First-principles data

- SrZrGeO5 (space group C2/c), neutral interstitial lithium, relative to the pure elements, supercell of 32 atoms: mBEEF (remark: doubtful: it includes the strain energy of another functional's geometry) energy of formation 0.95 eV
- Sc6PtTe2 (space group P31m), neutral platinum-on-tellurium antisite, relative to the pure elements, supercell of 27 atoms: HSE (remark: doubtful: it includes the strain energy of another functional's geometry) energy of formation 0.50 eV
- Pt3Pd3GeSi2 (space group P3), neutral O interstitial, 27-atom cell, from the pure elements: GGA-PBEsol energy of formation 0.36 eV
- PbPdO2 (space group Imma), neutral Pd vacancy, 32-atom cell, from the pure elements: r2SCAN+rVV10 energy of formation 2.10 eV
- CaMg2LaAg4 (space group R-3m), neutral vacancy on the lanthanum sublattice, relative to the pure elements, supercell of 32 atoms: TM (remark: doubtful: it includes the strain energy of another functional's geometry) energy of formation 1.71 eV
- Ti5MoCu2 (space group I4/mmm), neutral vacancy on the titanium sublattice (next to 2 Cu, 4 Mo and 8 Ti), relative to the pure elements, supercell of 32 atoms: GGA-PBEsol energy of formation 1.47 eV
- Y4Ni3Bi8 (space group P-4m2), neutral interstitial nickel, relative to the pure elements, supercell of 30 atoms: HSE (remark: doubtful: it includes the strain energy of another functional's geometry) energy of formation -0.31 eV
- BaPt4In6 (space group P-6m2), neutral In vacancy (12-fold site), 33-atom cell, from the pure elements: PET-MAD-S 1.6 (machine-learned potential) energy of formation 1.70 eV
- Y8SiTe3Se3 (space group R-3m), neutral Si interstitial, 30-atom cell, from the pure elements: r²SCAN energy of formation -2.77 eV
- ScVF6 (space group Fm-3m), neutral Sc-on-V antisite, 32-atom cell, from the pure elements: r²SCAN (remark: doubtful: the cells may be in different spin or electronic states, so their differences needn't come from the stated change) energy of formation -4.23 eV
- barium cuprate (space group P3121), neutral interstitial oxygen, relative to the pure elements, supercell of 36 atoms: HSE (remark: doubtful: it includes the strain energy of another functional's geometry) energy of formation -1.39 eV
- Hg2NiTeO6 (space group R-3), neutral tellurium-on-mercury antisite, relative to the pure elements, supercell of 40 atoms: BEEF-vdW (remark: not the ground state; doubtful: it includes the strain energy of another functional's geometry) energy of formation -0.09 eV
- Hf3RhCoCuAl3 (space group P-6), neutral Cu-on-Hf antisite, 27-atom cell, from the pure elements: r²SCAN energy of formation 2.29 eV
- Ir3Cu (space group P4/mmm), neutral vacancy on the copper sublattice, Cu-rich case, periodic cell with 32 atoms: GGA-PBEsol energy of formation 1.84 eV
- Ir3PtGa4 (space group P4/mmm), neutral gallium-on-iridium antisite (next to 8 Ga, 5 Ir and 1 Pt), relative to the pure elements, supercell of 32 atoms: r²SCAN energy of formation 1.80 eV
- K2NaInBr4 (space group P2/m), neutral vacancy on the potassium sublattice (site 2 of 2), relative to the pure elements, supercell of 32 atoms: r²SCAN energy of formation 3.62 eV
- Mg7Sc (space group Fm-3m), neutral vacancy on the scandium sublattice, Sc-rich case, periodic cell with 64 atoms: LAK (remark: doubtful: it includes the strain energy of another functional's geometry) energy of formation 1.19 eV
- IrCoNi2Al4 (space group R-3m), neutral Co-on-Ni antisite, 32-atom cell, from the pure elements: r2SCAN+rVV10 energy of formation -0.05 eV
- Ba2OsHO6 (space group Cm), neutral vacancy on the oxygen sublattice (site 5 of 5), relative to the pure elements, supercell of 30 atoms: r2SCAN+rVV10 (remark: not the ground state) energy of formation 2.36 eV
- Cd6S2Se3Te (space group P3m1), neutral vacancy on the cadmium sublattice (site 6 of 6), relative to the pure elements, supercell of 48 atoms: MACE-MPA-0+D3(BJ) (machine-learned potential) energy of formation 2.14 eV
- La2Rh4AuAs3 (space group P-4m2), neutral vacancy on the arsenic sublattice (4-fold site), relative to the pure elements, supercell of 30 atoms: PET-MAD-S 1.6 (machine-learned potential) energy of formation 1.67 eV
- Hf4ZrC4N (space group R3m), neutral interstitial nitrogen, relative to the pure elements, supercell of 40 atoms: GGA-PBEsol energy of formation 2.37 eV
- Nb4Ru5Zn (space group P4/mmm), neutral Nb vacancy (14-fold site), 40-atom cell, from the pure elements: MACE-MPA-0 (machine-learned potential) energy of formation 2.73 eV
- La4AgAl (space group P4/mmm), neutral silver-on-lanthanum antisite (next to 4 Ag, 1 Al and 9 La), relative to the pure elements, supercell of 24 atoms: r2SCAN+D4 (remark: doubtful: it includes the strain energy of another functional's geometry) energy of formation -0.23 eV
- Zr8C3N5 (space group Cm), neutral vacancy on the zirconium sublattice (site 3 of 8), relative to the pure elements, supercell of 48 atoms: BEEF-vdW (remark: doubtful: it includes the strain energy of another functional's geometry) energy of formation 5.08 eV
- LaAu9Zn3 (space group P-1), neutral interstitial gold, relative to the pure elements, supercell of 26 atoms: HSE (remark: doubtful: it includes the strain energy of another functional's geometry) energy of formation 1.74 eV
- Zr3InB (space group Pm-3m), neutral vacancy on the boron sublattice, relative to the pure elements, supercell of 35 atoms: r²SCAN energy of formation 1.86 eV
- Mg2Cd3Zn3S8 (space group Pm), neutral vacancy on the cadmium sublattice (site 1 of 3), relative to the pure elements, supercell of 32 atoms: SevenNet-0 (machine-learned potential) energy of formation 3.16 eV
- ScZnCrO4 (space group Imma), neutral vacancy on the zinc sublattice, relative to the pure elements, supercell of 28 atoms: SOGGA energy of formation 2.89 eV
- LaAg6Al2 (space group P4/mmm), neutral vacancy on the silver sublattice (14-fold site), relative to the pure elements, supercell of 36 atoms: optB88-vdW (remark: doubtful: it includes the strain energy of another functional's geometry) energy of formation 0.88 eV
- MgCd5Te6 (space group R3), neutral interstitial tellurium, relative to the pure elements, supercell of 24 atoms: MACE-MPA-0 (machine-learned potential) energy of formation 1.36 eV
- YSc3Al2N6 (space group C2/m), neutral vacancy on the nitrogen sublattice (next to 1 Al, 3 Sc and 2 Y), relative to the pure elements, supercell of 36 atoms: r²SCAN energy of formation 3.92 eV